TPSS predicts that KCu4P3 in R-3m (remark: doubtful: it includes the strain energy of another functional's geometry) has an energy of formation of 0.0 eV/atom.